Computed values

| formula | space group | system | method | remark | specific surface energy [J/m^2] |
|---|---|---|---|---|---|
| BaCdS2(10-11) | R-3m, rhombohedral | - | r2SCAN+rVV10 | - | 0.6 |
| InGa3S4 | Pnma | (001) surface | r2SCAN+rVV10 | - | 0.6 |
| WCrSi4(11-20) | P6422, hexagonal | no spin | r2SCAN | - | 2.2 |
| Li2Zr3Pt2AuIn3(103) | I-4m2, tetragonal | - | r2SCAN | may be polar | 1.6 |
| Pb3Bi2Te6(11-20) | P3112, trigonal | - | r2SCAN+rVV10 | - | 0.4 |
| LiY3ZnAs4(10-17) | R3m, rhombohedral | - | r2SCAN+rVV10 | - | 0.8 |
| Y11Fe12C18(011) | Pmm2, orthorhombic | - | r2SCAN | - | 1.6 |
| Sb7Te13(0001) | P-3m1, trigonal | - | r2SCAN+rVV10 | - | 0.2 |
| BaLaCu2O6(311) | Fm-3m, cubic | - | r2SCAN | - | 1.1 |
| Pb4Zr3TiO12(12-32) | R3m, rhombohedral | - | r2SCAN | - | 1.0 |
| Bi2MnTiO6(01-15) | R3, rhombohedral | - | r2SCAN+U | - | 0.8 |
| Tl5SrTiVS8(001) | P21212, orthorhombic | - | r2SCAN+rVV10 | - | 0.3 |
| Pt2Te3(0001) | R-3m, rhombohedral | - | r2SCAN+rVV10 | - | 0.2 |
| BaMg4SnSb2(10-14) | R-3m, rhombohedral | - | r2SCAN | - | 0.4 |
| TlHg3Cd3GeAs3S12(11-20) | R3, rhombohedral | - | r2SCAN+rVV10 | may be polar | 0.5 |
| Ni8BeGe3 | Pm | (012) surface, no spin | r2SCAN | - | 1.9 |
| HgIn2Te4(10-11) | R3, rhombohedral | - | r2SCAN+rVV10 | may be polar | 0.4 |
| karrooite (MgTi2O5) | - | (110) face | r2SCAN | - | 0.9 |
| Sb2Te3 | C2/m | (100) surface | r2SCAN+rVV10 | - | 0.2 |
| Tm5As2S4(100) | P2/m, monoclinic | - | r2SCAN | - | 0.9 |
| HfZr | R-3m | (10-14) surface | r2SCAN+D4 | - | 1.8 |
| B2 IrAl | Pm-3m | (211) surface | r2SCAN | - | 2.3 |
| Ca4Nd2Sn2CO(100) | P4/mmm, tetragonal | - | r2SCAN | - | 1.0 |
| ZnBe3Se4(331) | P-43m, cubic | - | r2SCAN | - | 0.7 |